Simulation summary

Ca3S2Se (space group P-3m1)
functional: PBEsol
elastic stiffness coefficient c13: 37.28 GPa
elastic stiffness coefficient c33: 100.3 GPa
elastic stiffness coefficient c44: 47.18 GPa
Voigt-Reuss-Hill Poisson ratio ν_VRH: 0.224
longitudinal wave velocity of the polycrystalline aggregate: 5.952 km/s
polycrystalline transverse sound velocity: 3.550 km/s

Sr2BiH2 (space group I4/mmm)
functional: SevenNet-0 (machine-learned potential)
remark: doubtful: it relaxed to a cell whose proportions differ from the given one's by over 8%
elastic stiffness coefficient c44: 19.60 GPa
Voigt-Reuss-Hill Poisson ratio ν_VRH: 0.274
longitudinal wave velocity of the polycrystalline aggregate: 3.245 km/s
polycrystalline transverse sound velocity: 1.812 km/s
ΘD (elastic): 207.8 K